{"formula": "ReSTe", "sg": "F-43m, No. 216", "case": "(001) slab, 15.3 Å film", "xc": "GGA-PBE", "surface energy σ [J/m^2]": 0.50}
{"formula": "TaN", "sg": "P-62m, No. 189", "case": "(10-10) slab, 7.5 Å film", "xc": "GGA-PBE", "remark": "doubtful: it includes the strain energy of another functional's geometry", "surface energy σ [J/m^2]": 2.91}
{"formula": "AuCuSn2", "sg": "P-6m2, No. 187", "case": "(11-20) slab, 6.3 Å film", "xc": "PET-OMat-S (machine-learned potential)", "surface energy σ [J/m^2]": 0.68}
{"formula": "θ-Al2Cu", "sg": "I4/mcm, No. 140", "case": "(100) slab, 9.1 Å film", "xc": "GGA-PBE", "surface energy σ [J/m^2]": 1.33}